Computed values

At the RPBE-D3//r2SCAN+rVV10 level, SiHCl₃ adsorbed on F-terminated Si(100)-(2×1) with one F per dimer atom (coverage 0.85 per nm², reacted: split into SiHFCl2 (with F from the surface, unbound) and Cl (on Si), 1 Si-Cl bond opened) (remark: not checked against measurements; other products may be lower) shows a reactive adsorption energy from the gas (negative if exothermic) of -0.55 eV.